Boltzmann transport at a constant relaxation time (r²SCAN's bands fitted to HSE06's, with spin-orbit coupling) run on rhombohedral HgCaO2 in #166, temperature: 300, bands: hse06, doping: 19 finished: thermopower at n = 10¹⁹ cm⁻³ and T = 300 K within the constant scattering time approximation = -400 μV/K, conductivity effective mass m*_c for 10¹⁹ cm⁻³ n-type doping at 300 K = 0.69 m0, electron Fermi-surface complexity factor (carrier density 10¹⁹ cm⁻³, T = 300 K) = 5.8, maximum n-type power factor at 300 K (τ = 10 fs) = 19.5 μW/(cm K²), n-type PF_max (best axis, 300 K, τ = 10 fs) = 27.1 μW/(cm K²), peak σS² along the most favorable axis relative to σS² along the least favorable axis at equal n-type doping (300 K) = 6.5
Boltzmann transport at a constant relaxation time (r²SCAN's bands fitted to HSE06's, with spin-orbit coupling) run on BeO in Pnnm, temperature: 300, bands: hse06, doping: 19 finished: thermopower at n = 10¹⁹ cm⁻³ and T = 300 K within the constant scattering time approximation = -231 μV/K, conductivity effective mass m*_c for 10¹⁹ cm⁻³ n-type doping at 300 K = 0.59 m0, electron Fermi-surface complexity factor (carrier density 10¹⁹ cm⁻³, T = 300 K) = 1.0, maximum n-type power factor at 300 K (τ = 10 fs) = 3.1 μW/(cm K²), n-type PF_max (best axis, 300 K, τ = 10 fs) = 3.3 μW/(cm K²), peak σS² along the most favorable axis relative to σS² along the least favorable axis at equal n-type doping (300 K) = 1.1